Compound	Space group	System	Functional	Result
Sr5NiPt2Zn2	Cmcm	(010) surface, no spin	r²SCAN	work function 2.2 eV
Ag2Te3O8	P212121, No. 19	-	r²SCAN	volume 15 Å³ per atom
TaPt7	P4/mmm, No. 123	-	r²SCAN	net moment 0.0 μB per atom
(CO2)(TeF6)	P-1, No. 2	(102) face	r2SCAN+rVV10	surface energy 0.1 J/m²
LaRu2Si2(001)	I4/mmm, No. 139	-	r²SCAN	surface energy 1.4 J/m²
AlTiTaO6	P42nm, No. 102	-	r²SCAN	energy of formation -3.2 eV per atom
IrSn2(201)	Cmce, No. 64	-	r²SCAN	surface energy 1.1 J/m²
Ta4Ru5Rh	C2/m, No. 12	-	r²SCAN	density 14.42 g/cm³; energy above competing phases 5 meV/atom; cohesive energy 7.31 eV/atom; states at Fermi level 0.44 per eV per atom
GaSbO3(0001)	R-3, No. 148	-	r²SCAN	surface energy 0.0 J/m²
NbPt5Si	P4/mmm	-	r2SCAN+rVV10	volume 15 Å³ per atom
MgZnO2	P4/nmm, No. 129	-	a fit to the RPA's screening (on r2SCAN's bands)	inverse range of the screening 1.47 Å⁻¹
MgSiB3	P-3m1, No. 164	-	r2SCAN+rVV10	energy of formation 0.0 eV per atom